Simulation summary

| Formula | Case | Method | Result |
|---|---|---|---|
| otherwise unpassivated Si(001)-2×1 surface | band of the Si-Cl stretch of Cl bonded to Si (one mode per cell) at the reacting site before the step Cl* + H* → HCl(g) (at the two atoms of one dimer (Si-Cl and C-H)), cell area 2.4 nm² | rev-vdW-DF2 | harmonic vibrational frequency 510 cm⁻¹ |
| pristine Cu(111) after an uptake of 6.1 I atoms nm⁻² | recoil ejection of CuI from the surface, kick along the outward normal to the group CuI as a whole with ligands that it shared with its neighbours, which has 9 Cu-Cu and 2 I-Cu bonds to the surface and whose Cu lies 2.22 Å below the highest atom, 0.66 nm² cell at 0 K | r2SCAN | mean length of the Cu-Cu bonds anchoring it to the surface, before the kick 2.52 Å; average I-Cu bond length to the surface before the kick 2.66 Å; Cu-I bond length within the group before the kick 2.66 Å; Q_Bader(group) before recoil -0.20 e; atoms-in-molecules (AIM) charge on the kicked Cu before the impulse 0.08 e; mean Bader charge ⟨q_Cu⟩ of its bonding partners before the recoil 0.06 e |